Computed values

Within r2SCAN, HfGeTe$_{3}$ in Pnma is found to have an energy of the cheapest swap of two unlike atoms of 1.79 eV.
Mg$_{2}$La$_{2}$Sb$_{3}$ in C2/m was studied in r2SCAN+rVV10 (remark: another defect is cheaper), where its energy of the cheapest swap of two unlike atoms equals 1.62 eV.
Al$_{2}$SrGe$_{2}$ in P$\bar{3}$m1 (elements: metals) was studied in r2SCAN, where its energy of the cheapest swap of two unlike atoms equals 2.22 eV.
Within r2SCAN, TiInS$_{2}$ in R$\bar{3}$m is found to have an energy of the cheapest swap of two unlike atoms of 3.78 eV.
AuY$_{2}$Te in Cmcm was studied in r2SCAN, where its energy of the cheapest swap of two unlike atoms equals 1.08 eV.
Within r2SCAN, SnZnMg in F$\bar{4}$3m is found to have an energy of the cheapest swap of two unlike atoms of 1.10 eV.
CoAs$_{2}$O$_{6}$ in P$\bar{3}$1m was studied in r2SCAN+U, where its energy of the cheapest swap of two unlike atoms equals 4.30 eV.
CaAl3 in P63/mmc was studied in r2SCAN, where its energy of the cheapest swap of two unlike atoms equals 2.01 eV.
Within r2SCAN+rVV10, CdCu$_{2}$SiSe$_{3}$S in Pmn2$_{1}$ (elements: metals) is found to have an energy of the cheapest swap of two unlike atoms of 0.34 eV.
Within r2SCAN, NiZrGe$_{2}$ in Pbam (elements: metals) is found to have an energy of the cheapest swap of two unlike atoms of 1.88 eV.
DyCuAl3 in I4mm was studied in r2SCAN, where its energy of the cheapest swap of two unlike atoms equals 0.26 eV.
HgAg$_{2}$SiSeS$_{3}$ in Pc (elements: metals) was studied in r2SCAN, where its energy of the cheapest swap of two unlike atoms equals 0.14 eV.
Within r2SCAN+rVV10, HfPbS$_{3}$ in Pnma is found to have an energy of the cheapest swap of two unlike atoms of 2.43 eV.
Within r2SCAN, HgDy$_{4}$ in I4/mmm is found to have an energy of the cheapest swap of two unlike atoms of 1.22 eV.
FeZrSi in Pnma (elements: metals) was studied in r2SCAN, where its energy of the cheapest swap of two unlike atoms equals 2.72 eV.
Within r2SCAN, Mn$_{2}$ThSi$_{2}$ in I4/mmm is found to have an energy of the cheapest swap of two unlike atoms of 2.64 eV.